Simulation summary

compound	space group	system	functional	remark	VBM depth below vacuum [eV]
Tl2Cu2Hf3Se8 (20-1)	C2/m	-	r2SCAN+rVV10	-	4.3
rock-salt strontia (100)	Fm-3m	-	r2SCAN meta-GGA	-	3.8
MnMoTeO6	P21212	(001) surface	r2SCAN+U+rVV10	-	7.3
CaMg2Sb2 (10-11)	P-3m1	-	r2SCAN meta-GGA	-	4.0
Ni2Ge3O8 (001)	C2/m	-	r2SCAN+U	-	6.8
HgCdPI (001)	Pmma	-	r2SCAN+rVV10	-	5.7
sulvanite (Cu3VS4)	-	(100)-oriented surface	r2SCAN meta-GGA	-	4.5
Ag2ZnSiSe4	Pc	(010) surface	r2SCAN meta-GGA	-	5.9
HgBe26Se27	F-43m	(110) surface	r2SCAN meta-GGA	-	6.1
Ba2WO5	Pnma	(001) surface	r2SCAN meta-GGA	-	3.9
potassium nonachlorodimolybdate(III)	P6_3/m	(10-10)-oriented surface	r2SCAN+U+rVV10	-	6.4
Na2Sn2Se3 (100)	P2_1/c	-	r2SCAN+rVV10	-	4.4
KSr2Si4O10F (100)	P2_1/c	-	r2SCAN meta-GGA	-	6.5
RhI3	C2/m	(001) surface	r2SCAN+rVV10	-	5.8
β-arsenic(III) telluride (0001)	R-3m	-	r2SCAN+rVV10	-	5.0
RbPrZnSe3 (010)	Cmcm	-	r2SCAN meta-GGA	4f levels left out	3.7